SrWS4 [I41/a] / LDA / mean atomic volume 24.4 Å³/atom
Pb2GeSiTe8 [C2/m] / SCAN+rVV10 (remark: doubtful: it includes the strain energy of another functional's geometry) / E_f 0.12 eV/atom
YPdAs (yttrium palladium arsenide) [P63mc, No. 186] / WC / mean atomic volume 19.4 Å³/atom
MgTi2O5 (magnesium dititanate) [Cmcm, No. 63], using the MgHf2O5 cell parameters / PBEsol / calculated smallest valence-to-conduction band gap at the same k-point 2.544 eV [lab value: unstrained MgTi2O5 (Cmcm): band gap 3.6 eV (298 K)]